Task: estimate the r²SCAN result for Cd3Mg2Se5 in I-4m2, #119.
Answer: polycrystalline shear modulus in the Voigt-Reuss-Hill approximation 16.11 GPa, Hill-averaged Young's modulus 43.68 GPa, single-crystal elastic constant C11 77.72 GPa, single-crystal elastic constant C12 30.56 GPa and single-crystal elastic constant C13 44.43 GPa